First-principles data

With HSE06 ΔSCF on r2SCAN geometries, we obtain for an O atom (neighbours Ga at 1.84 Å (which has 4 O), Zn at 1.99 Å (5 O), Zn at 1.99 Å (4 O), Zn at 2.11 Å (5 O)) in a-GaZnO (Ga:Zn = 1:5) (defect-free, quenched sample 3) (remark: not checked against measurements; a learned potential made the glass) a core-level O 1s binding-energy shift (relative to its element's mean in the defect-free film) of 0.23 eV.

Calculations on a Cl atom (bonded to 2 Zn of the surface) of reacted BCl3 (split into BCl2 (on O and Zn) and Cl (on Zn)) on bare wurtzite ZnO(10-10) surface (coverage 0.75 per nm²) with r2SCAN ΔSCF on r2SCAN+rVV10 geometries (remark: its lab check passed, but had no case like this; other products may be lower) yield a core-level Cl 2p3/2 binding energy (from the vacuum level of the adsorbate-free surface, calibrated to one measured line) of 203.77 eV.

Calculations on the gas-phase insertion Nb(CH3)3Cl2 + SiCl2 → Nb(SiCl2CH3)(CH3)2Cl2 with ωB97X-D3(BJ) yield an activation entropy at 298 K and 1 bar (from separated reactants, singlet path) of -169.0 J/(mol K) and a zero-point contribution to the activation enthalpy (from separated reactants, singlet path) of 5.5 kJ/mol.

Calculations on the (H_i–Ca_Hf) defect complex in baddeleyite-type HfO2 (net spin 0 μB at charge +1 and 1 μB at charge 0, in a metastable form at charge 0) with HISS (remark: one charge is never the lowest (negative U); from an extrapolated curve; such values missed their lab check) yield a relaxation energy (charge +1, from the geometry of charge 0) of 3.86 eV.

With RPBE ΔSCF on r2SCAN+rVV10 geometries, we obtain for a surface Co atom (bonded to 9 Co, and to Cl and Ge of the adsorbate; 0.1 Å above the adsorbate-free surface's top heavy atom; one of 2 alike) beside reacted GeCl4 (split into Ge (on Co) and 4 × Cl (on Co)) on Co(0001) (clean surface) (coverage 1.19 per nm²) (remark: its lab check passed, but had no case like this; its calibration, in a metal, may not carry over; other products may be lower; about the mean of a spin-split line) a core-level Co 2p3/2 binding energy (from the Fermi level, calibrated to one measured line) of 778.10 eV.

With TASK, we obtain for N interstitial defect near the interface between SiO2 and the underlying Si3N4 (1.2 Å into the amorphous SiO2 from interface 1, bonded to 1 N at charge +3, bonded to 3 Si at charge -3) (remark: one site in one model; shallow levels aren't counted; includes a wider rearrangement of the stack; the defect moves or rebonds away from this site; its depth differs with its charge) a stable charge with the Fermi level at the VBM of amorphous Si3N4 of 1 e and a stable charge with the Fermi level at the CBM of amorphous Si3N4 of -3 e.

Calculations on Pt2Si [I4/mmm] (in tension along [001], other stresses relaxed) with r²SCAN yield a transverse strain (along [100], at 15% tensile strain) of -3.6 %.

With GGA-PBEsol, we obtain for the band of the bend of OH bonded to Si (the highest in wavenumber of 3 such; one mode per cell) at the reacting site before the step O-H* + Si(nPr)(OMe)3 → O-Si(OMe)3* + C3H8 on a-SiO2 (4.1 OH/nm²) (1.5 nm² cell) (remark: not checked against measurements; one small patch, and a learned potential made the glass) an infrared intensity (per cell, field normal to the surface) of 21 km/mol.

Calculations on a free-standing 6-cation-layer (100) slab of body-centred tetragonal P42/mnm GaN (indexed on a 5.5 × 5.5 × 3.2 Å cell, 2×1 cell, with 4 H2O taken up on each face per 35 Å² cell) with r2SCAN+rVV10 (remark: not checked against measurements) yield a mean cation Bader charge in cation layer 1 (counted from the surface, mean of both faces) of 1.79 e, a mean cation Bader charge in cation layer 2 (counted from the surface, mean of both faces) of 1.64 e and a mean cation Bader charge in cation layer 3 (counted from the surface, mean of both faces) of 1.63 e.

Calculations on the (F_O–Ca_Al) defect complex in α-Al2O3 [R-3c] (charge +2, spin 1, about C1 symmetry, nucleus: Al with 6 O at 1.80 to 2.15 Å, 2.15 Å from the atom with the most spin) with HSE yield a quadrupole coupling eQVzz/h of ²⁷Al of -7.01 MHz, a field-gradient asymmetry η of 0.77, a net spin on the atom (in its Voronoi cell) of -0.006 electrons, a net s spin on the atom (in its PAW sphere) of -0.003 electrons, a net p spin on the atom (in its PAW sphere) of -0.004 electrons and a net d spin on the atom (in its PAW sphere) of -0.001 electrons.

Calculations on a substrate-free Hf0.5Zr0.5O2 film 6 cation layers thick, cut parallel to the (100) plane of the monoclinic P21/c crystal (Hf and Zr in alternate planes, with 1 × (O replaced by 2 F) on each face per 27 Å² cell) with HSE06 on r2SCAN+rVV10 geometries (remark: not checked against measurements) yield a magnitude of the difference between its faces' vacuum levels of 0.01 eV.

Calculations on H interstitial in amorphous In-Ge-O (In:Ge = 5:1) (mean over samples) with DD-PBE0 + transition-state theory with r2SCAN prefactors (remark: a learned potential made the glass; the activation energy is too high, to judge by measurements on In-Ga-Zn oxides) yield an activation energy of the defect's diffusivity (charge +1, 100 to 400 °C) of 1.10 eV.

With r2SCAN+rVV10, we obtain for a short-circuited TiC(111)/Ga0.67Sc0.33N(0001)/TiC(111) capacitor with a wurtzite film and C-terminated electrodes (8 cation planes thick, ordered alloy with zigzag chains of the rarer cation, rock-salt TiC strained to fit the film, single domain, planes counted from the interface that the polarization points away from) (remark: not checked against measurements; the electrode is strained by up to 6.3%; an electrode reconstructed; an interface reacted) a density of states at the Fermi level in cation plane 7 of 0.0032 per eV per cation and a density of states at the Fermi level in cation plane 8 of 0.035 per eV per cation.

Calculations on an ordered monolayer of the sulfonic acid C4H10O3S (R-SO3H → RSO3* + ½ H2, R = butyl) on unmodified iridium (111) (5.24 molecules per nm², 1 per cell) with rev-vdW-DF2 (remark: this kind of calculation missed its lab check; such tilts were far too large) yield a tilt of the tails from the surface normal of 38 degrees.

Calculations on a surface Mo atom (bonded to O and 10 Mo, and to O of the adsorbate; 1.1 Å below the adsorbate-free surface's top heavy atom) beside reacted 2,2,6,6-tetramethyl-3,5-heptanedione (enol) (split into C11H19O2 (on Mo) and H (on O)) on Mo(110), with half a layer of O in threefold hollows (2×1) (coverage 0.55 per nm²) with r2SCAN ΔSCF on r2SCAN+rVV10 geometries (remark: its lab check passed, but had no case like this; other products may be lower) yield a core-level Mo 3d5/2 binding energy (from the Fermi level, calibrated to one measured line) of 228.12 eV, a core-level Mo 3d5/2 binding-energy shift (relative to the substrate's own line) of 0.23 eV, an initial-state part of the Mo 3d5/2 shift (relative to the substrate's own line) of 0.39 eV and a final-state (screening) part of the Mo 3d5/2 shift (relative to the substrate's own line) of -0.16 eV.

Calculations on gaseous TeMeCl (name: chloro(methyl)tellurium) with binary-encounter-Bethe (BEB) theory on G0W0 levels//ωB97X-D3(BJ) (remark: not checked against measurements) yield a total electron-impact ionization cross section at 70 eV of 12.2 Å², a total electron-impact ionization cross section at 100 eV of 11.4 Å², a total electron-impact ionization cross section at 200 eV of 8.49 Å², a total electron-impact ionization cross section at 500 eV of 4.74 Å² and a total electron-impact ionization cross section at 1000 eV of 2.81 Å².

With PBEsol (partly with r2SCAN force constants) + T-matrix and Boltzmann transport, we obtain for Fe_B in BN [F-43m] (charge -2, 3 unpaired electrons, no free-carrier scattering, 1e20 defects/cm³) (remark: the same calculation in r2SCAN missed its lab check on dopants that give free carriers; the defect's scattering is probably a little low; leaves out scattering by the defect's spin or reorientation; from a small supercell, whose images affect the defect strongly) a lattice thermal conductivity at 300 K (with only the defect's force-constant change) of 416 W/(m K).

With ωB97M-V/SMD//B3LYP-D4 with no outer waters, we obtain for [AsO3(C2H4NO2)]²⁻ dissolved in water (distorted tetrahedral, singlet, ligand bound by 1 amine N; ligand, in any protonation state: glycinate) an intrinsic atomic orbital charge on As of 2.02 e, an intrinsic atomic orbital charge on the glycinate ligand of -0.62 e, a mean intrinsic atomic orbital charge per oxo ligand of -1.13 e and an intrinsic atomic orbital charge on the most positive H of 0.362 e.

With ωB97M-V//ωB97X-D3(BJ), we obtain for the product complex (PC) for the abstraction WOF4(g) + SiCl3(g) → WOF3(g) + SiCl3F(g) (doublet) (remark: not checked against measurements; strong spin-orbit coupling is left out) an enthalpy at 298 K relative to the separated reactants of -153.4 kJ/mol.

Calculations on a C atom (bonded to 3 H and C; one of 4 alike) of intact adsorbed Si(OEt)4 on pristine p(2×2)-reconstructed Ge(100) with buckled dimers (coverage 0.78 per nm²) with HSE06 ΔSCF on r2SCAN+rVV10 geometries (remark: not checked against measurements) yield a core-level C 1s binding-energy shift (relative to C bonded to 3 H and C in gaseous Si(OEt)4) of -0.51 eV.

Calculations on a C atom (in C6H16NSi; bonded to 3 H and C; C-C 1.53 Å) of reacted SiH3(NiPr2) (split into C6H16NSi (on Al and N) and H (on Al)) on clean (10-10)-oriented AlN surface (coverage 1.08 per nm²) with PBEsol ΔSCF on r2SCAN+rVV10 geometries (remark: its lab check passed, but had no case like this; other products may be lower) yield a core-level C 1s binding energy (from the vacuum level of the adsorbate-free surface, calibrated to one measured line) of 289.99 eV.

With r2SCAN + harmonic transition-state theory, we obtain for C_i migration in NbN [P-6m2] (at rest C takes a site of N and pushes that atom out, in the fastest direction, within the (001) plane) (remark: not checked against measurements; most of the impurity would be trapped at vacancies, so a measured diffusivity would be lower) a log10 of the diffusivity in m²/s (100 °C) of -35.2, a log10 of the diffusivity in m²/s (400 °C) of -22.3, a log10 of the diffusivity in m²/s (800 °C) of -16.3, an activation energy of diffusion (Arrhenius slope at 400 °C) of 2.14 eV and a log10 of the diffusion prefactor D0 in m²/s (400 °C) of -6.3.

Calculations on adsorbed Al(C2H5)3I on the Al-terminated ZrAl3(110) slab in the D0₂₃ structure with rev-vdW-DF2 yield a shortest bond from adsorbate I to surface Al of 2.87 Å, a longest Al-C bond length within the adsorbate of 1.99 Å, a longest C-C bond length within the adsorbate of 1.54 Å and a Al-I bond length within the adsorbate of 3.00 Å.

With HISS, we obtain for an O vacancy near the interface of amorphous SiO2 on β-Ga2O3(-201) (3.1 Å into the amorphous SiO2 from interface 2, at a site bonded to 2 Si, Fermi level at the VBM of β-Ga2O3, against O2 molecules) (remark: one site in one model; includes a wider rearrangement of the stack; its rebonding leaves an atom further out short of a bond; not converged with the cell's size; not checked against measurements) a formation energy (charge +2) of -1.62 eV.

With r²SCAN, we obtain for Mo(110)/m-HfO2(010)/Mo(110) stack with an interstitial O (3.5 Å from the electrode's outer plane at interface 1, in the monoclinic HfO2, 9.4×10¹³ per cm²) (remark: one site in one model; the defect moves or rebonds away from this site; only its sign was checked against measurements) a shift of the electron barrier (positive if the effective work function rises) of 0.04 eV.

With HSE06 ΔSCF on r2SCAN geometries, we obtain for an O atom (neighbours Ga at 1.86 Å (which has 4 O), Ga at 1.92 Å (5 O), Zn at 1.97 Å (5 O), Zn at 2.16 Å (3 O); 3.04 Å from the defect) at an O vacancy with one H 2.0 Å away (charge -1; as H on metal; the missing O was bonded to 2 Ga and 2 Zn; the metals nearest to the vacant site are Ga at 1.5 Å, Zn at 1.6 Å, Ga at 2.0 Å, Zn at 2.7 Å and Zn at 2.8 Å) in a-GaZnO (Ga:Zn = 2:1) (remark: not checked against measurements; a learned potential made the glass; metals trap two of the electrons; without the cell's charged background, about 0.2 eV higher per unit of positive charge) a core-level O 1s binding-energy shift (relative to its element's mean in the defect-free film) of -0.22 eV.

With r2SCAN+rVV10, we obtain for a 4-atom zinc nucleus on the clean distorted cubic TaN(100) surface (lowest form found, unreacted with the surface) (remark: this method missed its lab check; the slab's magnetism may be an artefact; a soft, vacancy-free slab, unlike the real crystal) a binding energy per atom against isolated adatoms (positive if bound) of 0.31 eV, an energy to detach one atom as an isolated adatom of 0.34 eV, an energy per atom relative to the bulk metal of 0.57 eV, a binding energy per atom against free atoms (positive if bound) of 1.11 eV and an energy to split into adsorbed clusters of 2 and 2 atoms of 0.59 eV.

Calculations on COOH adsorbed on Si/Ti-terminated Ti5Si3(0001) with rev-vdW-DF2 (remark: this method missed its lab check; the program warned about an electronic state) yield a formation energy (against H2O(g), CH4(g) and H2(g)) of -0.01 eV.

With r2SCAN+rVV10, we obtain for Re_Al in ordered Ga0.5Al0.5Sb [P-4m2] (an ordered alloy) (remark: the spin is unsure) a unpaired electrons (charge +1) of 1, a unpaired electrons (charge 0) of 0.0 and a local moment on the Re atom (charge +1, in its PAW sphere) of 0.84 μB.

Calculations on the (O_P–O_P) defect complex in InP (charge +2, C2v symmetry, local vibrational mode: the 6th highest of 6, shared by the defect's O and O, in a phonon gap) with r²SCAN (remark: the structure may be metastable in r2SCAN) yield a share of the mode's kinetic energy (on the other of the defect's two O) of 0.35, a share of the mode's kinetic energy (on one of the defect's two O) of 0.35, a share of the mode's kinetic energy (on an In 2.19 Å from the defect's O) of 0.13, a share of the mode's kinetic energy (on an In 2.22 Å from the defect's O, the highest in share of 4 such) of 0.03, a share of the mode's kinetic energy (on an In 2.22 Å from the defect's O, the 2nd highest in share of 4 such) of 0.03 and a share of the mode's kinetic energy (on an In 2.22 Å from the defect's O, the 3rd highest in share of 4 such) of 0.03.

With DD-PBE0, we obtain for interstitial O in amorphous In-Zn oxide (In:Zn = 5:1) (at a site where it rests at charge 0 as a peroxide ion, with O bonded to Zn at 2.02 Å, Zn at 2.04 Å, In at 2.26 Å, and O bonded to In at 2.14 Å, In at 2.15 Å) (remark: a learned potential made the glass; not checked against measurements, and a related check on crystals missed; a single hole may be bound too weakly; one site in one model; includes a lasting rearrangement of the glass) a transition level below conduction band (0/-1) of 1.03 eV, a transition level below conduction band (-1/-2) of 0.57 eV, a transition level above valence band (0/-1) of 1.51 eV and a transition level above valence band (-1/-2) of 1.96 eV.

Calculations on the aqueous cleavage of the Si-O bond of Si(OSi(OH)3)2(OH)-OSi(OH)3 (a cluster model of SiO2) by water (helped by H3PO4) (3 further explicit waters, etchant at 1 mol/L, associative path) with r2SCAN-D4/SMD//B3LYP-D4 (remark: this method missed its lab check) yield a Gibbs energy of the reactant complex relative to the separated reactants (25 °C) of -2.6 kJ/mol, a Gibbs energy of the first transition state relative to the separated reactants (Si-O forms, 25 °C) of 57.2 kJ/mol, a Gibbs energy of the first intermediate relative to the separated reactants (adduct, 25 °C) of 54.4 kJ/mol, a Gibbs energy of the second intermediate relative to the separated reactants (adduct, 25 °C) of 60.7 kJ/mol, a Gibbs energy of the third transition state relative to the separated reactants (Si-O breaks, 25 °C) of 70.8 kJ/mol and a Gibbs energy of the product complex relative to the separated reactants (25 °C) of 17.1 kJ/mol.